Computed values

Calculations on CdBiO3 [#146] with DFT-r2SCAN yield a GH of 38.46 GPa, a Hill-averaged Young's modulus of 104.0 GPa, an elastic constant C11 of 207.8 GPa, an elastic constant C12 of 125.2 GPa, an elastic constant C13 of 77.81 GPa and an elastic constant C33 of 128.7 GPa. Calculations on CaPtAl [#129] with DFT-PBEsol yield a mean density of states in a window of roughly ±0.4 eV centred on EF of 0.519 states/eV per atom. With DFT-PBEsol, we obtain for a (001) slab of NbRh [#51] (thickness t = 4.8 Å) a surface energy σ of 2.3 J m⁻². With r2SCAN+rVV10, we obtain for a (110) slab of CsCl-type YAl (thickness t = 10.1 Å) a vacuum work function of 3.3 eV. Calculations on a (110) slab of TiV5Mn4 [#123] (thickness t = 8.1 Å) with DFT-r2SCAN yield a surface energy σ of 3.1 J m⁻². With DFT-HSE06, we obtain for a S atom occupying an O lattice site (S_O) (4-fold site) in orthorhombic lanthanum scandate [#62] (1/24 substitution) a lattice parameter a of 5.764 Å, a b-axis lattice constant of 8.315 Å, a lattice parameter c of 5.695 Å, an average distance from the dopant site to its 4 nearest neighbors of 2.587 Å and an atomic volume change ΔΩ/Ω0 of 3.013 %. With DFT-r2SCAN, we obtain for a Bi atom occupying a Ge lattice site (Bi_Ge) in Pt2Ge [#139] (1/8 substitution) a mean density of states in a window of roughly ±0.4 eV centred on EF of 0.272 states/eV per atom. Calculations on Cu3Sn2Bi [P63/mmc] with DFT-r2SCAN yield a lattice parameter a of 4.224 Å and a lattice parameter c of 15.19 Å. Calculations on neutral O in an interstitial position (O_i) in Ca3Ga4Al2 [#12] (27-atom supercell) with DFT-r2SCAN yield a mean density of states in a window of roughly ±0.4 eV centred on EF of 0.272 states/eV per atom. With PBEsol+DMFT, we obtain for a (101) slab of Ruddlesden-Popper Sr3Fe2O6 (thickness t = 7.5 Å) (remark: not the ground state) a maximum PM-phase persistent d-shell moment of 4.692 μB and a max. d-shell μ_inst of 4.721 μB. Calculations on a (100) slab of trirutile nickel tantalate (thickness t = 7.1 Å) with DFT-HSE06 yield a surface energy σ of 1.2 J m⁻². Calculations on a sheet of Ta2MoS5Se [Cm] (1 layer) with r2SCAN+D3(BJ) yield a ΔEf of -1.1 eV per atom. With OFR2, we obtain for VCu2 [#191] (remark: doubtful: it includes the strain energy of another functional's geometry) a ΔEf of 0.1 eV per atom. With r2SCAN+SOC, we obtain for a (110) slab of TaWN2 [#36] (thickness t = 12.2 Å) a vacuum work function of 3.9 eV. Calculations on a (100) slab of Zn2AlNO2 [#36] (thickness t = 4.7 Å) with TM yield an E_vac − E_CBM of 3.3 eV. With PET-MAD-S 1.6+D3(BJ) (machine-learned potential), we obtain for W2SnS4Se2 [Cm] a lowest zone-centre optic mode frequency (negative when imaginary) of 66.82 cm^-1. Calculations on ordered Al1.5In0.5Cu [#42] with r2SCAN+D3(BJ) yield a theoretical energy gap of 0.0 eV. Calculations on a (110) slab of VMnFeCo [#216] (thickness t = 4.0 Å) with DFT-PBEsol (remark: doubtful) yield a mean density of states in a window of roughly ±0.2 eV centred on EF of 1.139 states/eV per atom, a spin polarization near EF of -29.17 % and a maximum local spin moment of 2.718 μB. With SevenNet-0 (machine-learned potential), we obtain for a (100) slab of Ta4Co5 [#139] (thickness t = 8.0 Å) a surface energy σ of 2.9 J m⁻². Calculations on PdNiGe [#129] with DFT (LDA) yield a mean density of states in a window of roughly ±0.4 eV centred on EF of 0.224 states/eV per atom. Calculations on RbBrF2 [#166] with revM11 yield a theoretical largest spacing between adjacent energy levels near the Fermi level of 9.911 eV and a theoretical energy of the lowest unoccupied state relative to the highest occupied state of 9.911 eV. Calculations on a (10-10) slab of CmCl3 [#176] (thickness t = 12.7 Å) with DFT-r2SCAN yield a surface energy σ of 0.2 J m⁻². With DFT-r2SCAN, we obtain for a Zn atom occupying a Cu lattice site (Zn_Cu) (site 2 of 4) in PdCu4 [#84] (1/32 substitution) a lattice parameter a of 5.840 Å, a lattice parameter c of 7.218 Å, an average distance from the dopant site to its 12 nearest neighbors of 2.618 Å and an atomic volume change ΔΩ/Ω0 of 0.339 %. Calculations on a neutral Ta monovacancy (V_Ta) in ordered Ta0.5Nb0.5SiP [#99] (24 atoms per supercell, pure elements as reference) with DFT (LDA) (remark: doubtful: it includes the strain energy of another functional's geometry) yield a defect formation enthalpy ΔHf of 4.4 eV.